Computed values

| crystal | symmetry | system | theory | remark | result |
|---|---|---|---|---|---|
| TiCuAl4 | P4/mmm | - | r²SCAN | - | ρ × λ parallel to the c axis 17.66 10⁻¹⁶ Ω m² |
| In3AlP2Sb2 | P3m1 | on the lattice of Ga3AlP2Sb2 | r²SCAN | - | average nearest-neighbor distance 2.468 Å; mean In-site bond distance (CN = 4) 2.572 Å |
| BaSr2As2 | P-3m1 | - | r²SCAN | - | B0 32 GPa |
| NaYBi2O6 | R3 | - | r²SCAN | - | directionally averaged hole effective mass (harmonic mean) 1.421 m_0 |
| Ba2SrCaBi2Br2 | R3m | - | rev-vdW-DF2 | - | transverse elastic wave velocity in the polycrystal 1.535 km/s; elastic Debye temperature θD 147.0 K |
| Sn3S2Se2Te2 | P3m1 | on the lattice of Pt3S2Se2Te2 | r2SCAN+rVV10 | - | electronic density of states near the Fermi level (within about 0.2 eV) 0.211 states/eV per atom |
| Cu2SnTe3 | Imm2 | +0.8% biaxial strain in the (001) plane | HSE | doubtful | calculated lowest direct band-gap energy E_dir 0.279 eV |
| IrCu2Al4 | Cmmm | - | r²SCAN | - | calculated electronic band gap 0.00 eV |
| MgBiSbF12 | P1 | -1.5% biaxial strain in the (001) plane | PET-OMat-S+D3(BJ) (machine-learned potential) | - | V/N 14.0 A^3/atom |
| half-Heusler TaIrGe | - | - | r²SCAN | without LO-TO splitting | highest optical phonon frequency at Γ 208 cm^-1 |
| MnHgSe2 | R-3m | - | HSE | - | calculated electronic band gap 0.00 eV |
| Cd3HgS4 | R3m | - | GGA-PBEsol | - | calculated electronic band gap 0.44 eV |